Simulation summary

N_C (next to 3 Hf, 1 Nb and 2 Ti) in TiHf₂NbC₄ in P1̄ (1/16 substitution) was studied in r2SCAN, where its lattice parameter along the a axis equals 3.197 angstrom, its b equals 5.533 angstrom, its cell parameter along the c axis equals 5.537 angstrom, its average nearest-neighbor distance at the 6-coordinate dopant site equals 2.275 angstrom and its atomic volume change ΔΩ/Ω_0 equals -0.338 %.
Within LDA, a sheet of CaMg2I6 in C2/m (1 layer) is found to have an IP of 6.8 eV.
Bi_Se in WSSe in P6̄m2 (1/8 substitution) was studied in MACE-MPA-0 (machine-learned potential) (remark: doubtful: it includes the strain energy of another functional's geometry), where its energy of substitution equals 1.7 eV.
Within LDA, PtPd2Ni in R3m (remark: doubtful) is found to have a mean density of states in a window of roughly ±0.4 eV centred on E_F of 1.399 states/eV per atom.
Within r2SCAN, B substituting for Si (site 2 of 3) in SnSi3Ge4 in Cm (8.33% B) is found to have a lattice parameter along the a axis of 13.27 angstrom, a b of 3.952 angstrom, a cell parameter along the c axis of 6.922 angstrom, an average nearest-neighbor distance at the 4-coordinate dopant site of 2.158 angstrom and an atomic volume change ΔΩ/Ω_0 of -2.621 %.
Within LDA, Hᵢ⁰ in Bi₃As₅ in R3m (supercell of 32 atoms) is found to have a calculated HOMO-LUMO gap of 0.000 eV.
A neutral O vacancy in ZnO in F-43m (32-atom cell) was studied in PBE0, where its calculated widest band gap in the vicinity of the Fermi level equals 3.397 eV and its calculated HOMO-LUMO gap equals 3.397 eV. In experiments on undoped ZnO (zinc blende, F-43m), the band gap is 3.27 eV.
A (110)-oriented surface of zinc-blende cadmium oxide (9.0 Å thick layer) was studied in HSE06+D3(BJ), where its electron affinity equals 4.9 eV.
Within PBE, a freestanding sheet of platinum disulfide in P3̄m1 (2 ML) is found to have an IP of 5.5 eV.
A (112̄0)-oriented surface of In₂GaTe₂Se in P3m1 (4.2 Å thick layer) was studied in r2SCAN, where its work function φ equals 4.6 eV.
Within LDA, In2Ga2MgCdO8 in Cm is found to have a mixing energy relative to InGaCdO₄ and InGaMgO₄ in the R3m structure of 5.762 meV/atom.
ordered Sn₀.₅Si₀.₃₇₅Ge₀.₁₂₅O₂ in Pmm2 was studied in PBE, where its formation enthalpy equals -1.9 eV per atom.
Te_I in ordered KBr₀.₅I₀.₅ in P4/mmm (1/8 substitution) was studied in PBE, where its lattice parameter along the a axis equals 4.179 angstrom, its cell parameter along the c axis equals 8.457 angstrom, its average nearest-neighbor distance at the 8-coordinate dopant site equals 3.687 angstrom and its atomic volume change ΔΩ/Ω_0 equals -0.270 %.
V_Ru⁰ (next to 4 Al, 3 Nb and 1 Ti) in TiNbRu₄Al₂ in R3̄m (32-atom supercell, referenced to the pure elements) was studied in PET-OMat-S (machine-learned potential), where its defect formation energy equals 2.3 eV.
Within PET-OMAD-S+D3(BJ) (machine-learned potential), ordered In₀.₅Ga₀.₅Se₀.₅Te₀.₅ in R3m is found to have an elastic stiffness coefficient c44 of 16.18 GPa and a Voigt-Reuss-Hill Poisson ratio ν_VRH of 0.257.
ordered Hf₀.₅Zr₀.₅S₂ in C2/m was studied in PBE+D3(BJ), where its calculated E_g (direct) equals 0.719 eV.